Computed values

At the PET-MAD (a learned potential) level, the Σ13(510) boundary of Mo with C occupying interstitial position 1 shows a GB segregation energy E_seg per defect of -2.19 eV and a volume expansion per unit boundary area of 0.277 Å.
At the DFT-r2SCAN level, a (10-13) GB in Ru with O occupying interstitial sites 1 and 2 and substituting for Ru at the compressed site shows a GB segregation energy E_seg per defect of -1.38 eV, an EGB of -2.18 J/m^2, a volume expansion per unit boundary area of 1.24 Å and a grain boundary specific resistivity of 1.243 fΩ m².
At the r2SCAN (our DFT code, relaxing) level, a Σ3(111) grain boundary in Ir with H in hole 1 and C for its tight atom shows a GB segregation energy E_seg per defect of -0.755 eV, an EGB of -3.58 J/m^2 and a volume expansion per unit boundary area of 1.40 Å.
According to PET-MAD (a learned potential, grain ang: 18, relaxed ang: 12), the (111) twist boundary (Σ7 CSL) of Ir with Cl solute occupying the large-volume host site has a GB segregation energy E_seg per defect of -1.46 eV and a volume expansion per unit boundary area of 0.497 Å.
At the PET-MAD (a learned potential) level, a (10-13) grain boundary in Ru with S substituted at the large-volume site (2× supercell) shows a GB segregation energy E_seg per defect of -0.0265 eV and a volume expansion per unit boundary area of 0.463 Å.
At the PET-MAD (a learned potential) level, a Σ3(112) GB in Mo with Cl segregated to the large-volume substitutional site shows a GB segregation energy E_seg per defect of -1.72 eV, an EGB of -1.67 J/m^2 and a volume expansion per unit boundary area of 1.15 Å.
At the PET-MAD (a learned potential) level, the Ru (11-21) grain boundary (structure 2) with vacancies at the loose and tight sites in a 3-fold supercell shows a GB segregation energy E_seg per defect of -0.158 eV, an EGB of 1.47 J/m^2 and a volume expansion per unit boundary area of 0.289 Å.
According to DFT-r2SCAN, a (10-11) grain boundary in Ru with C in hole 1 has a GB segregation energy E_seg per defect of -0.665 eV, an EGB of -0.237 J/m^2, a volume expansion per unit boundary area of 0.464 Å and a grain boundary specific resistivity of 0.6685 fΩ m².
At the r2SCAN (our DFT code, relaxing) level, the Σ17(410) Cu GB with O_i (site 1) + O_i (site 2) shows a GB segregation energy E_seg per defect of -1.29 eV, an EGB of -0.568 J/m^2 and a volume expansion per unit boundary area of 0.863 Å.
At the PET-MAD (a learned potential) level, a Σ5(210) boundary in rhodium with P occupying interstice 1 and C occupying interstice 2 shows a GB segregation energy E_seg per defect of -0.775 eV, an EGB of -0.164 J/m^2 and a volume expansion per unit boundary area of 1.33 Å.
According to PET-MAD (a learned potential), a Σ5(210) grain boundary in Rh with Si at interstitial site 1 and substitutional P at the tight site has a GB segregation energy E_seg per defect of -1.40 eV, an EGB of -1.39 J/m^2 and a volume expansion per unit boundary area of 1.88 Å.
According to PET-MAD (a learned potential), a Σ17(530) grain boundary in Cu with C in hole 1 has a GB segregation energy E_seg per defect of -0.571 eV, an EGB of 0.661 J/m^2 and a volume expansion per unit boundary area of 0.338 Å.
According to PET-MAD (a learned potential), a Σ3(111) grain boundary in W with Cl in hole 1 has a GB segregation energy E_seg per defect of -1.79 eV, an EGB of 0.712 J/m^2 and a volume expansion per unit boundary area of 0.825 Å.
At the PET-MAD (a learned potential) level, a Σ = 11 (113) CSL boundary in rhodium with one H atom in each of voids 1 and 2 shows a GB segregation energy E_seg per defect of -0.133 eV, an EGB of 0.0720 J/m^2 and a volume expansion per unit boundary area of 0.422 Å.
According to DFT-r2SCAN, the Σ17(410) Co GB with F_i (site 1) + F_i (site 3) has a GB segregation energy E_seg per defect of -2.30 eV, an EGB of -1.51 J/m^2 and a volume expansion per unit boundary area of 0.987 Å.
At the PET-MAD (a learned potential) level, Cu Σ5(310) GB + O_i (site 1) + C_Cu (loose site) shows a GB segregation energy E_seg per defect of -0.397 eV, an EGB of 0.315 J/m^2 and a volume expansion per unit boundary area of 1.24 Å.
According to PET-MAD (a learned potential), a (10-11) grain boundary in Ru with O in hole 2 and C in hole 3 and O for its tight atom, in a 4-fold cell has a GB segregation energy E_seg per defect of -0.456 eV, an EGB of -0.0170 J/m^2 and a volume expansion per unit boundary area of 0.443 Å.
According to DFT-r2SCAN, a Σ19(116) grain boundary in Cu with S at interstitial site 1, substitutional S at the loose site and a vacancy at the tight site has a GB segregation energy E_seg per defect of -0.767 eV, a volume expansion per unit boundary area of 1.04 Å and a grain boundary specific resistivity of 0.5908 fΩ m².
At the r2SCAN (our DFT code, on a learned potential's structure, coarse mesh) level, the Rh Σ7(123) GB with interstitials H (site 1) and S (site 3) plus substitutional solutes H (expanded site) and P (compressed site) shows a GB segregation energy E_seg per defect of -0.914 eV and an EGB of -0.809 J/m^2.
According to PET-MAD (a learned potential), a Σ3(111) twin boundary in Ir with C occupying interstitial position 1 has a GB segregation energy E_seg per defect of -0.0297 eV, an EGB of -0.0138 J/m^2 and a volume expansion per unit boundary area of 0.883 Å.
At the PET-MAD (a learned potential) level, a Σ13(134) GB in molybdenum with a substitutional sulfur solute at the expanded site shows a GB segregation energy E_seg per defect of -1.23 eV, an EGB of 0.96 J/m^2 and a volume expansion per unit boundary area of 0.709 Å.
According to PET-MAD (a learned potential), a Σ5(310) GB in Rh with Cl substituted at both the expanded site and the compressed site has a GB segregation energy E_seg per defect of -1.10 eV, an EGB of -0.188 J/m^2 and a volume expansion per unit boundary area of 1.96 Å.
At the PET-MAD (a learned potential) level, a (11-23) GB in Ru with B inserted in interstice 1 shows a GB segregation energy E_seg per defect of -2.15 eV, an EGB of 0.377 J/m^2 and a volume expansion per unit boundary area of 0.434 Å.
At the LDA (VASP) level, a Σ5(210) grain boundary in Co with C in hole 1 and P for its tight atom, in a 2-fold cell shows a GB segregation energy E_seg per defect of -0.314 eV and an EGB of 1.21 J/m^2.
According to DFT-r2SCAN, a Σ11(332) grain boundary in W with O in hole 3 has a GB segregation energy E_seg per defect of -3.32 eV, an EGB of 0.296 J/m^2 and a volume expansion per unit boundary area of 0.520 Å.
At the PET-MAD (a learned potential) level, a Σ5(210) grain boundary in Cu, second form, with its tight atom taken out, in a 2-fold cell shows a GB segregation energy E_seg per defect of -1.21 eV, an EGB of 1.05 J/m^2 and a volume expansion per unit boundary area of 0.315 Å.
According to PET-MAD (a learned potential), a Σ13(320) Cu grain boundary with C at interstitial site 2, S at interstitial site 3 and substitutional C at the spacious site in a 2-fold supercell has a GB segregation energy E_seg per defect of -0.64 eV and a volume expansion per unit boundary area of 0.926 Å.
According to PET-MAD (a learned potential), a Σ7 twist (111) grain boundary in Rh with its tight atom taken out has a GB segregation energy E_seg per defect of -0.666 eV, an EGB of 1.10 J/m^2 and a volume expansion per unit boundary area of 0.303 Å.
At the PET-MAD (a learned potential) level, the second variant of the Σ19(116) boundary in molybdenum with the atom at the small-volume site removed shows a GB segregation energy E_seg per defect of -2.65 eV, an EGB of 2.07 J/m^2 and a volume expansion per unit boundary area of 0.0657 Å.
At the PET-MAD (a learned potential) level, a Σ19(116) grain boundary in molybdenum with oxygen interstitials at sites 1 and 2 and a third oxygen atom replacing the host atom at the spacious site shows a GB segregation energy E_seg per defect of -2.15 eV and a volume expansion per unit boundary area of 0.904 Å.
At the PET-OMATPES (a learned potential) level, a Σ5(210) grain boundary in Co with H at interstitial sites 2 and 3 and substitutional B at the expanded site shows a GB segregation energy E_seg per defect of -0.618 eV, an EGB of -0.657 J/m^2 and a volume expansion per unit boundary area of 0.755 Å.
At the DFT-r2SCAN level, a Σ19(331) grain boundary in Cu with P for its roomy atom, in a 2-fold cell shows a GB segregation energy E_seg per defect of -0.395 eV, an EGB of 0.689 J/m^2, a volume expansion per unit boundary area of 0.671 Å and a grain boundary specific resistivity of 0.4511 fΩ m².